Computed values

With MACE-MPA-0 (machine-learned potential), we obtain for orthorhombic Mg2Zn3O5 in Imm2 (uniaxially strained by +1% along [100]) a cell volume per atom of 12.4 Å3/atom.